orthorhombic CoB in Cmcm, No. 63, +2.4% axial strain in the [100] direction by PBEsol (remark: doubtful: it includes the strain energy of another functional's geometry) → energy relative to the unstrained cell 8.823 meV/atom
Mo2Te3S, sheet, +2.4% biaxial strain in its plane by SevenNet-0 (machine-learned potential) → energy relative to the unstrained cell 9.568 meV/atom, mean in-plane stress, positive in tension 1.597 N/m
rhombohedral TaSi₇C₈ in R3m, No. 160, +0.8% axial strain in the [0001] direction by PET-MAD-S 1.6 (machine-learned potential) → energy relative to the unstrained cell 0.945 meV/atom, uniaxial stress, positive in tension 3.609 GPa
trigonal Ga₈TeSe₇ in P3m1, No. 156, +0.5% axial strain in the [112̄0] direction by PBE+D3(BJ) → energy relative to the unstrained cell 0.126 meV/atom, uniaxial stress, positive in tension 0.404 GPa
orthorhombic KLaRu₂O₆ in Amm2, No. 38, +1.2% equibiaxial strain in (001) by PBEsol → energy relative to the unstrained cell 3.711 meV/atom, mean in-plane stress, positive in tension 4.127 GPa
monoclinic SnGeSi₂O₈ in Pm, No. 6, +1% equibiaxial strain in (010) by SevenNet-0 (machine-learned potential) → energy relative to the unstrained cell 2.268 meV/atom, mean in-plane stress, positive in tension 3.742 GPa
hexagonal RuIr in P6̄m2, No. 187, -3.6% (0001) biaxial strain, out-of-plane dimension fixed by CHGNet 0.3.0 (machine-learned potential) → energy relative to the unstrained cell 93.24 meV/atom, mean in-plane stress, positive in tension -31.29 GPa
Mg2CdZn3O6 in Cm, -0.75% uniaxial strain along [001] by PBEsol → energy relative to the unstrained cell 0.180 meV/atom, uniaxial stress, positive in tension -0.721 GPa
WP2 in Cmc21, +1.2% shear strain between [010] and [001] by PET-MAD-S 1.6 (machine-learned potential) → energy relative to the unstrained cell 0.854 meV/atom, shear stress 1.512 GPa
CaCu5-type GdCo₅, -4.5% axial strain in the [0001] direction by SevenNet-0 (machine-learned potential) → energy relative to the unstrained cell 14.09 meV/atom, uniaxial stress, positive in tension -7.021 GPa
rhombohedral B₅AlN₆ in R3, No. 146, +1% axial strain in the [0001] direction by PET-MAD-S 1.6 (machine-learned potential) → energy relative to the unstrained cell 1.360 meV/atom, uniaxial stress, positive in tension 6.600 GPa
rhombohedral Cd₂Hg₂SeTe₃ in R3m, No. 160, +1.5% equibiaxial strain in (0001) by PBE → energy relative to the unstrained cell 3.197 meV/atom, mean in-plane stress, positive in tension 0.954 GPa